a collision-limit estimate on r2SCAN-D4//PBE0-D3(BJ) run on gas-phase reaction [InH2(NEtMe)]2 → 2 InH2(NEtMe) (remark: not checked against measurements) finished: common logarithm of an upper bound on the high-pressure-limit rate constant in s⁻¹ at 200 °C = -1.5, common logarithm of an upper bound on the high-pressure-limit rate constant in s⁻¹ at 300 °C = 2.2, common logarithm of an upper bound on the high-pressure-limit rate constant in s⁻¹ at 400 °C = 4.8
a collision-limit estimate on ωB97M(2)//PBE0-D3(BJ) run on gas-phase reaction Zr(NH2)2(NMe2)2 → Zr(NH2)(NMe2)2 + NH2 (remark: not checked against measurements) finished: common logarithm of an upper bound on the high-pressure-limit rate constant in s⁻¹ at 200 °C = -28.1, common logarithm of an upper bound on the high-pressure-limit rate constant in s⁻¹ at 300 °C = -20.1, common logarithm of an upper bound on the high-pressure-limit rate constant in s⁻¹ at 400 °C = -14.6